| Crystal | Space group | Functional | Result |
|---|---|---|---|
| europium ruthenium silicide (EuRu2Si2) | I4/mmm, #139 | GGA-PBE | density ρ 7.78 g/cm3; ΔE vs. competing phases -101 meV per atom; atomisation energy per atom 5.68 eV per atom; N(EF) 0.89 per eV per atom |
| MnSnO2(OH)2 | Pc, #7 | HSE | computed minimum direct band gap 2.57 eV |
| NiMn12Cl21F5 | P1, #1 | r2SCAN+U+rVV10 | computed band gap 2.49 eV |
| MnPa2O6 | Immm | r2SCAN+U | net spin moment 0.00 μB/atom |